Calculated properties

At the r2SCAN level, magnesium at the Σ5 (210)[001] symmetric tilt grain boundary in bcc molybdenum (Γ = 1/0.89 atoms/nm²) (remark: not checked against measurements) shows a free-surface segregation energy from a substitutional site in bulk Mo (negative if bound) (solute at its most stable site on either fracture surface) of -2.25 eV.
At the r2SCAN level, Mg segregant at the Ti-terminated Mo(110)/TiN(111) coincidence interface (Γ = 1/0.98 atoms/nm², 14:13 interface supercell, twisted by 0.8°, TiN lattice strained 0.2% and -2.7%) (remark: not checked against measurements; an idealized interface, with no sites tried inside the TiN) shows a free-surface segregation energy from a substitutional site in bulk Mo (negative if bound) (solute on the Mo fracture surface) of -1.23 eV.